trigonal Ga2Pt2ScBa (P-3m1) / r2SCAN / absorption cross section per unit volume of a small sphere in water from 400 to 700 nm 21 μm²/μm³ / absorption cross section per unit volume of a small sphere in water from 700 to 1350 nm 5.2 μm²/μm³
orthorhombic Sn3Ir2NiScLa2 (Amm2) / r2SCAN / absorption cross section per unit volume of a small sphere in water from 400 to 700 nm 12 μm²/μm³ / absorption cross section per unit volume of a small sphere in water from 700 to 1350 nm 4.0 μm²/μm³
Sc3Mo (Pnma) / r2SCAN / absorption cross section per unit volume of a small sphere in water from 400 to 700 nm 13 μm²/μm³ / absorption cross section per unit volume of a small sphere in water from 700 to 1350 nm 3.6 μm²/μm³
orthorhombic Au6ZrMg5 (Immm) / r2SCAN / absorption cross section per unit volume of a small sphere in water from 400 to 700 nm 17 μm²/μm³ / absorption cross section per unit volume of a small sphere in water from 700 to 1350 nm 3.0 μm²/μm³
hexagonal In3Pt3La (P6_3/m) / r2SCAN / absorption cross section per unit volume of a small sphere in water from 400 to 700 nm 20 μm²/μm³ / absorption cross section per unit volume of a small sphere in water from 700 to 1350 nm 5.0 μm²/μm³
tetragonal Al2ZnCo3 (P4/mmm) / r2SCAN / absorption cross section per unit volume of a small sphere in water from 400 to 700 nm 19 μm²/μm³ / absorption cross section per unit volume of a small sphere in water from 700 to 1350 nm 6.2 μm²/μm³
monoclinic Al6Ga5 (C2/m) / r2SCAN / absorption cross section per unit volume of a small sphere in water from 400 to 700 nm 2.4 μm²/μm³ / absorption cross section per unit volume of a small sphere in water from 700 to 1350 nm 0.79 μm²/μm³
tetragonal AgMgCa6 (I4/mmm) / r2SCAN / absorption cross section per unit volume of a small sphere in water from 400 to 700 nm 65 μm²/μm³ / absorption cross section per unit volume of a small sphere in water from 700 to 1350 nm 4.7 μm²/μm³
orthorhombic Rh2NiLa2Si3 (Amm2) / r2SCAN / absorption cross section per unit volume of a small sphere in water from 400 to 700 nm 17 μm²/μm³ / absorption cross section per unit volume of a small sphere in water from 700 to 1350 nm 6.3 μm²/μm³
tetragonal In3HgK (I4mm) / r2SCAN / absorption cross section per unit volume of a small sphere in water from 400 to 700 nm 18 μm²/μm³ / absorption cross section per unit volume of a small sphere in water from 700 to 1350 nm 6.4 μm²/μm³
hexagonal Zr2CSb (P6_3/mmc) / r2SCAN / absorption cross section per unit volume of a small sphere in water from 400 to 700 nm 17 μm²/μm³ / absorption cross section per unit volume of a small sphere in water from 700 to 1350 nm 5.6 μm²/μm³
trigonal Ga2Pd2YSr (P-3m1) / r2SCAN / absorption cross section per unit volume of a small sphere in water from 400 to 700 nm 34 μm²/μm³ / absorption cross section per unit volume of a small sphere in water from 700 to 1350 nm 4.1 μm²/μm³
tetragonal CrTa2Ti (P4/mmm) / r2SCAN / absorption cross section per unit volume of a small sphere in water from 400 to 700 nm 12 μm²/μm³ / absorption cross section per unit volume of a small sphere in water from 700 to 1350 nm 5.7 μm²/μm³
Ca7Mg (I4/mmm) / r2SCAN / absorption cross section per unit volume of a small sphere in water from 400 to 700 nm 77 μm²/μm³ / absorption cross section per unit volume of a small sphere in water from 700 to 1350 nm 5.3 μm²/μm³
MgPd4Ag4 (I4/mmm) / r2SCAN / absorption cross section per unit volume of a small sphere in water from 400 to 700 nm 23 μm²/μm³ / absorption cross section per unit volume of a small sphere in water from 700 to 1350 nm 6.1 μm²/μm³
orthorhombic SnGaLa2 (Amm2) / r2SCAN / absorption cross section per unit volume of a small sphere in water from 400 to 700 nm 14 μm²/μm³ / absorption cross section per unit volume of a small sphere in water from 700 to 1350 nm 4.7 μm²/μm³
monoclinic Y4SiTeSe2 (P2/m) / r²SCAN+rVV10 / absorption cross section per unit volume of a small sphere in water from 400 to 700 nm 18 μm²/μm³ / absorption cross section per unit volume of a small sphere in water from 700 to 1350 nm 15 μm²/μm³
tetragonal InTiSc2N (P4/mmm) / r2SCAN / absorption cross section per unit volume of a small sphere in water from 400 to 700 nm 12 μm²/μm³ / absorption cross section per unit volume of a small sphere in water from 700 to 1350 nm 4.8 μm²/μm³
YNi4Al (F-43m) / r2SCAN / absorption cross section per unit volume of a small sphere in water from 400 to 700 nm 20 μm²/μm³ / absorption cross section per unit volume of a small sphere in water from 700 to 1350 nm 4.0 μm²/μm³
rhombohedral Sn5Pt5Zr4Sc (R3m) / r2SCAN / absorption cross section per unit volume of a small sphere in water from 400 to 700 nm 4.9 μm²/μm³ / absorption cross section per unit volume of a small sphere in water from 700 to 1350 nm 0.78 μm²/μm³
hexagonal Laves phase Os2Y / r2SCAN / absorption cross section per unit volume of a small sphere in water from 400 to 700 nm 11 μm²/μm³ / absorption cross section per unit volume of a small sphere in water from 700 to 1350 nm 3.6 μm²/μm³
Er2ReB6 (Pbam) / r2SCAN / absorption cross section per unit volume of a small sphere in water from 400 to 700 nm 10 μm²/μm³ / absorption cross section per unit volume of a small sphere in water from 700 to 1350 nm 5.9 μm²/μm³
tetragonal TaGeAs (P4/nmm) / r2SCAN / absorption cross section per unit volume of a small sphere in water from 400 to 700 nm 6.9 μm²/μm³ / absorption cross section per unit volume of a small sphere in water from 700 to 1350 nm 3.2 μm²/μm³
monoclinic SnInPd6Ba2 (C2/m) / r2SCAN / absorption cross section per unit volume of a small sphere in water from 400 to 700 nm 19 μm²/μm³ / absorption cross section per unit volume of a small sphere in water from 700 to 1350 nm 6.9 μm²/μm³
orthorhombic Ga5Zn2Sc5 (Immm) / r2SCAN / absorption cross section per unit volume of a small sphere in water from 400 to 700 nm 14 μm²/μm³ / absorption cross section per unit volume of a small sphere in water from 700 to 1350 nm 4.0 μm²/μm³
tetragonal Cu2Bi2SrO4Se2 (I4/mmm) / r²SCAN+rVV10 / absorption cross section per unit volume of a small sphere in water from 400 to 700 nm 7.0 μm²/μm³ / absorption cross section per unit volume of a small sphere in water from 700 to 1350 nm 18 μm²/μm³
tetragonal AlAu2Zr3 (P4/mmm) / r2SCAN / absorption cross section per unit volume of a small sphere in water from 400 to 700 nm 20 μm²/μm³ / absorption cross section per unit volume of a small sphere in water from 700 to 1350 nm 5.2 μm²/μm³
NiPdTe6 (R-3) / r²SCAN+rVV10 / absorption cross section per unit volume of a small sphere in water from 400 to 700 nm 12 μm²/μm³ / absorption cross section per unit volume of a small sphere in water from 700 to 1350 nm 2.9 μm²/μm³
cubic AlAuCuTi (F-43m) / r2SCAN / absorption cross section per unit volume of a small sphere in water from 400 to 700 nm 13 μm²/μm³ / absorption cross section per unit volume of a small sphere in water from 700 to 1350 nm 6.7 μm²/μm³
ZrNi2Al5 (I4/mmm) / r2SCAN / absorption cross section per unit volume of a small sphere in water from 400 to 700 nm 13 μm²/μm³ / absorption cross section per unit volume of a small sphere in water from 700 to 1350 nm 5.3 μm²/μm³
RhPd2Al4 (Cmmm) / r2SCAN / absorption cross section per unit volume of a small sphere in water from 400 to 700 nm 29 μm²/μm³ / absorption cross section per unit volume of a small sphere in water from 700 to 1350 nm 6.1 μm²/μm³
cubic SnAuPdMg (F-43m) / r2SCAN / absorption cross section per unit volume of a small sphere in water from 400 to 700 nm 14 μm²/μm³ / absorption cross section per unit volume of a small sphere in water from 700 to 1350 nm 6.6 μm²/μm³